We ran hybrid DFT (HSE06) on carbon incorporated on the silicon sublattice in beta-Si₃N₄ (charge -1, spin 1/2, about C1 symmetry, nucleus: Si with 4 N at 1.72 to 1.77 Å, 3.0 Å from the atom with the most spin) (remark: this charge is never the stable one) and found that its net spin on the atom (in its Voronoi cell) is 0.023 electrons, its net s spin on the atom (in its PAW sphere) is 0.008 electrons, its net p spin on the atom (in its PAW sphere) is 0.010 electrons and its net d spin on the atom (in its PAW sphere) is 0.002 electrons.
We ran DD-PBE0 on HSE06 geometries on a silicon–carbon divacancy in 3C-SiC (3C polytype, charge -1, spin 1/2, about Cs symmetry, nucleus: Si with 4 C at 1.88 to 1.89 Å, 4.63 Å from the atom with the most spin, mean of 2 alike) and found that its net spin on the atom (in its Voronoi cell) is 0.006 electrons.
We ran PBEsol on HSE06 geometries on the complex formed by interstitial hydrogen and phosphorus incorporated on the silicon sublattice in orthorhombic Si₂N₂O (space group Cmc2₁, orthorhombic) (charge -1, spin 1/2, about C1 symmetry, nucleus: Si with 1 O at 1.64 Å and 3 N at 1.70 to 1.72 Å, 2.73 Å from the atom with the most spin) (remark: this charge is never the stable one) and found that its net spin on the atom (in its Voronoi cell) is 0.011 electrons.
When interstitial yttrium in diamond cubic Si (charge +1, spin 1, about C3v symmetry, nucleus: Si with 4 Si at 2.34 to 2.54 Å and 1 Y at 2.82 Å, 2.82 Å from the atom with the most spin, mean of 3 alike) is calculated with PBEsol on HSE06 geometries (remark: the ground state is unsure), the net spin on the atom (in its Voronoi cell) is 0.066 electrons.
We ran hybrid DFT (HSE06) on interstitial nitrogen in low quartz (SiO₂) (charge -2, spin 1/2, about C1 symmetry, nucleus: Si with 4 O at 1.58 to 1.63 Å, 4.13 Å from the atom with the most spin) (remark: this charge is never the stable one) and found that its net spin on the atom (in its Voronoi cell) is 0.000 electrons.
We ran DD-PBE0 on HSE06 geometries on interstitial oxygen in ferroelectric orthorhombic HfO₂ (charge -1, spin 1/2, about C1 symmetry, nucleus: Hf with 8 O at 2.05 to 2.32 Å, 4.31 Å from the atom with the most spin) (remark: this charge is never the stable one; the electron may be partly the host's own) and found that its net spin on the atom (in its Voronoi cell) is 0.018 electrons.
When a hafnium vacancy defect in hafnon (HfSiO₄) (charge +1, spin 1/2, about C1 symmetry, nucleus: Hf with 8 O at 2.05 to 2.38 Å, 2.34 Å from the atom with the most spin) is calculated with r2SCAN on HSE06 geometries (remark: the state is in doubt), the net spin on the atom (in its Voronoi cell) is -0.011 electrons.
When a vacancy of Sn in rutile SnO2 (space group P42/mnm) (charge -2, spin 1, about Ci symmetry, nucleus: Sn with 6 O at 2.06 to 2.08 Å, 3.57 Å from the atom with the most spin, mean of 2 alike) is calculated with hybrid DFT (HSE06) (remark: this charge is never the stable one), the net spin on the atom (in its Voronoi cell) is -0.001 electrons, the net s spin on the atom (in its PAW sphere) is -0.001 electrons and the net p spin on the atom (in its PAW sphere) is -0.001 electrons.